Simulation summary

tetragonal Nb4N3 (space group I4/mmm, No. 139), K diffusion by exchange with a vacancy, substitutional on the Nb site, paired with V_Nb
functional: DFT (r2SCAN)
Bader charge of K (in the lowest state): 0.63 e
magnetic moment of K (in the lowest state): 0 μB
relaxation volume (in the lowest state): 2.3 Å³
shortest K-N distance (in the lowest state): 2.54 Å
shortest K-Nb distance (in the lowest state): 2.91 Å

potassium in place of an tantalum atom in amorphous Ta50Si20N30, mean value over the sites sampled
functional: DFT (r2SCAN)
remark: a learned potential made the glass
Bader charge of K: 0.58 e
Bader volume of K: 13.6 Å³
magnetic moment of K: 0 μB
distance from K to its nearest atom: 2.43 Å

K on Ti's site in amorphous Ti35Al15N50, mean over sites
functional: DFT (r2SCAN)
remark: a learned potential made the glass
Bader charge of K: 0.69 e
Bader volume of K: 14.6 Å³
magnetic moment of K: 0 μB
distance from K to its nearest atom: 2.38 Å

hexagonal Os (space group P63/mmc, No. 194), K_Os
functional: DFT (r2SCAN)
Bader charge of K: 0.49 e
magnetic moment of K: 0 μB
relaxation volume: 7.8 Å³
shortest K-Os distance: 2.78 Å

cubic NbC (space group Fm-3m, No. 225), K diffusion by exchange with a vacancy, substitutional on the Nb site, paired with V_Nb
functional: DFT (r2SCAN)
Bader charge of K (at the transition state): 0.59 e
magnetic moment of K (at the transition state): 0 μB
relaxation volume (at the transition state): 7.5 Å³
shortest K-C distance (at the transition state): 2.44 Å
shortest K-Nb distance (at the transition state): 2.85 Å